compound & space group & method & result \\
\hline
Ca4CdAs & P4/mmm & DFT-PBEsol & resistivity–mean free path product in the basal plane 23.76 10⁻¹⁶ Ω m²; bulk resistivity × MFP, c direction 71.94 10⁻¹⁶ Ω m²; ν (Hill average) 0.296 \\
WCu₂ & P6/mmm & DFT-PBEsol & resistivity–mean free path product in the basal plane 11.39 10⁻¹⁶ Ω m²; bulk resistivity × MFP, c direction 6.896 10⁻¹⁶ Ω m² \\
ordered Hf₀.₂₅Ti₀.₇₅ & P4/mmm & DFT-r2SCAN & resistivity–mean free path product in the basal plane 6.340 10⁻¹⁶ Ω m²; bulk resistivity × MFP, c direction 6.375 10⁻¹⁶ Ω m² \\
Rh3Mg2In & P4/mmm & DFT-PBEsol & resistivity–mean free path product in the basal plane 9.663 10⁻¹⁶ Ω m²; bulk resistivity × MFP, c direction 12.80 10⁻¹⁶ Ω m²; ν (Hill average) 0.281; longitudinal acoustic velocity (polycrystalline average) 5.257 km s⁻¹; polycrystalline transverse sound velocity 2.902 km s⁻¹; Debye temperature derived from elastic moduli 388.8 K \\
Pt₃Pd₂Cu & P3̄m1 & DFT-PBEsol & resistivity–mean free path product in the basal plane 4.540 10⁻¹⁶ Ω m²; bulk resistivity × MFP, c direction 7.966 10⁻¹⁶ Ω m²; ν (Hill average) 0.367; longitudinal acoustic velocity (polycrystalline average) 4.492 km s⁻¹; polycrystalline transverse sound velocity 2.060 km s⁻¹; Debye temperature derived from elastic moduli 284.7 K \\
BaPdAs & P6̄m2 & DFT-PBEsol & resistivity–mean free path product in the basal plane 12.23 10⁻¹⁶ Ω m²; bulk resistivity × MFP, c direction 79.90 10⁻¹⁶ Ω m² \\
TiTaNb & I4mm & DFT (LDA) & resistivity–mean free path product in the basal plane 4.131 10⁻¹⁶ Ω m²; bulk resistivity × MFP, c direction 6.662 10⁻¹⁶ Ω m² \\
SnB & R3m & DFT-PBEsol & resistivity–mean free path product in the basal plane 9.520 10⁻¹⁶ Ω m²; bulk resistivity × MFP, c direction 17.21 10⁻¹⁶ Ω m² \\
TiWCu & I4mm & DFT-r2SCAN & resistivity–mean free path product in the basal plane 9.396 10⁻¹⁶ Ω m²; bulk resistivity × MFP, c direction 12.04 10⁻¹⁶ Ω m² \\
AgTaCu₂ & P6̄m2 & DFT-r2SCAN & resistivity–mean free path product in the basal plane 7.961 10⁻¹⁶ Ω m²; bulk resistivity × MFP, c direction 15.73 10⁻¹⁶ Ω m² \\
CuRh₂Pt & I4̄m2 & DFT-r2SCAN & resistivity–mean free path product in the basal plane 8.817 10⁻¹⁶ Ω m²; bulk resistivity × MFP, c direction 15.70 10⁻¹⁶ Ω m² \\
IrNiCuAl3 & P4mm & DFT-PBEsol & resistivity–mean free path product in the basal plane 14.27 10⁻¹⁶ Ω m²; ν (Hill average) 0.282; longitudinal acoustic velocity (polycrystalline average) 5.904 km s⁻¹; polycrystalline transverse sound velocity 3.256 km s⁻¹; Debye temperature derived from elastic moduli 463.6 K \\
Ba2Zn2SnAs & P-6m2 & DFT-PBEsol & resistivity–mean free path product in the basal plane 13.18 10⁻¹⁶ Ω m²; bulk resistivity × MFP, c direction 111.1 10⁻¹⁶ Ω m²; ν (Hill average) 0.287; longitudinal acoustic velocity (polycrystalline average) 3.436 km s⁻¹; polycrystalline transverse sound velocity 1.878 km s⁻¹; Debye temperature derived from elastic moduli 204.7 K \\
CaPd₂SiAs & I4mm & DFT-PBEsol & resistivity–mean free path product in the basal plane 17.80 10⁻¹⁶ Ω m²; bulk resistivity × MFP, c direction 9.693 10⁻¹⁶ Ω m²; ν (Hill average) 0.348; longitudinal acoustic velocity (polycrystalline average) 4.892 km s⁻¹; polycrystalline transverse sound velocity 2.360 km s⁻¹; Debye temperature derived from elastic moduli 303.6 K \\
MgRhCu₂ & I4̄m2 & DFT-r2SCAN & resistivity–mean free path product in the basal plane 11.46 10⁻¹⁶ Ω m²; bulk resistivity × MFP, c direction 9.376 10⁻¹⁶ Ω m² \\
Ba2Pt & R-3m & DFT-r2SCAN & resistivity–mean free path product in the basal plane 39.63 10⁻¹⁶ Ω m²; bulk resistivity × MFP, c direction 33.71 10⁻¹⁶ Ω m² \\